According to r²SCAN ΔSCF on r²SCAN+rVV10 geometries, a surface Hf atom (bonded to 4 O, and to 2 Cl of the adsorbate; 0.5 Å below the adsorbate-free surface's top heavy atom) beside intact adsorbed Cl2 on clean monoclinic HfO2(001) slab (coverage 0.95 per nm²) (remark: its lab check passed, but had no case like this; the surface is metastable, as it has a lower form; partly dissociated, with a bond stretched by over 18%; at best metastable, as a reacted form is lower; a bond of the surface opens; less sure for a transition metal in a compound) has a hafnium 4f7/2 core-electron binding energy shift (ΔCEBE) from the same level in the substrate of 0.18 eV, a Hf 4f7/2 core-level shift excluding final-state screening, relative to the same line of the substrate of 0.08 eV and a Hf 4f7/2 XPS shift due to final-state effects, measured from the substrate's own peak of 0.10 eV.
According to r²SCAN, vacancy-assisted cadmium migration in hexagonal pentatitanium trisilicide (P6_3/mcm) (on Ti's site, paired with a vacancy of Ti) (remark: not checked against measurements; an upper bound; activation energies built on it missed their lab check) has a migration energy along [001] of 2.81 eV, an Em (3D), upper bound of 3.62 eV and an E_saddle,max (solute hops) − E_min (solute–vacancy pair) of 1.13 eV.
At the HSE level, a nitrogen self-interstitial adjacent to a substitutional scandium impurity at the gallium site in wurtzite gallium nitride (P6_3mc) (charge +1, spin 1, about Cs symmetry, nucleus: Ga with 4 N at 1.90 to 1.93 Å, 1.93 Å from the atom with the most spin) (remark: the isotropic part lacks core polarization) shows a Fermi contact term for ⁶⁹Ga of 39.4 MHz and a ⁶⁹Ga anisotropic hyperfine parameter b (A∥ = a + 2b) of 13.7 MHz.
According to r²SCAN+rVV10, a ferroelectric Pca2_1 ZrO2(111) film sandwiched between Ru(0001) electrodes under short-circuit conditions (6 cation planes thick, hcp Ru strained to fit the film, abrupt single-domain model, polarization counted from cubic fluorite, with 1/2 N added for each outermost cation at its top interface, polarized away from the top interface) (remark: not checked against measurements) has a zero-field Pz of the mid-film structure (cubic fluorite reference) of 31.4 μC cm⁻², a displacement field D in the middle of the film of 31.3 μC cm⁻², a mid-film strain along the film normal, referenced to bulk with identical in-plane lattice constants of 0.0 % and a mean out-of-plane polar shift between the cation and anion sublattices in the bulk of 0.17 Å.